Computed values

At the HSE06 hybrid DFT level, a vacant O site near the interface of SiO2 on the (110) surface of Si0.75Ge0.25 strained to Si (3.4 Å deep in the a-SiO2 layer measured from interface 2, bonded to 2 Si) (remark: one site in one model; one charge is only metastable; its rebonding leaves an atom further out short of a bond; this method missed its lab check; includes rebonding) shows a ΔQ (+2/0) of 14.5 amu^½ Å.

According to r2SCAN meta-GGA, the point defect Cl_{N} in AlN (aluminum nitride) (spin state with total moment 0 μB for defect charge +2 and 1 μB for defect charge +1) has a ΔQ (+2/+1) of 1.89 amu^½ Å and a largest shift in atomic position between the relaxed +2 and +1 charge states of 0.24 Å.